Within r²SCAN, the (001) V₂Mo₁₃ surface in P1̄, #2 is found to have a surface energy of 3.2 J/m2.
Within r²SCAN, the (101̄0) BaAu₃Bi₃ surface in P6₃/m, #176 is found to have a surface energy of 0.4 J/m2.
the (221) La₂SnSe₅ surface in Pbam, #55 was studied in r²SCAN+rVV10, where its surface energy equals 0.7 J/m2.
Within r²SCAN, the (11-20) surface of DyHg3 in P63/mmc (remark: perhaps lowered by a distortion) is found to have a surface energy of 0.7 J/m2.
The (103) surface of ZnGaPbBi3 in Imm2 was studied in r²SCAN+rVV10, where its surface energy equals 0.5 J/m2.
The (01-11) surface of SrInGeH in P3m1 was studied in r²SCAN+rVV10 (remark: may be polar), where its surface energy equals 1.0 J/m2.
the (202̄1) Hf₂InC MAX phase surface was studied in GGA-PBEsol, where its surface energy equals 2.1 J/m2.
The (001) surface of Zn2O(SO4) in C2/m was studied in r²SCAN+rVV10, where its surface energy equals 0.6 J/m2.
The (10-1) surface of MgHf5N6 in C2/m was studied in r²SCAN, where its surface energy equals 1.6 J/m2.
the (511) Ga₂AlAsTe₃ surface in Cm, #8 was studied in r²SCAN+rVV10, where its surface energy equals 0.6 J/m2.
the (100) TiMn₁₅Ni₁₆ surface in Fm3̄m, #225 was studied in r²SCAN, where its surface energy equals 2.1 J/m2.
the (011) ZrSnO₃ surface in Amm2, #38 was studied in r²SCAN+rVV10 (remark: perhaps lowered by a distortion), where its surface energy equals 0.8 J/m2.